Calculated properties

rev-vdW-DF2 gives adsorbed Al(N(CH<sub>3</sub>)<sub>2</sub>)Cl<sub>2</sub> on the Al-terminated (110) facet of Al<sub>3</sub>Ta a shortest Al-Ta distance (adsorbate Al, surface Ta) of 2.76 angstrom, a d<sub>min</sub>(Al_ads-Al_surf) of 2.82 angstrom, a shortest N-Al distance (adsorbate N, surface Al) of 2.02 angstrom, a shortest Cl-Al distance (adsorbate Cl, surface Al) of 2.40 angstrom, an intra-adsorbate Al–N bond length of 1.98 angstrom and an intra-adsorbate C–N bond length of 1.48 angstrom.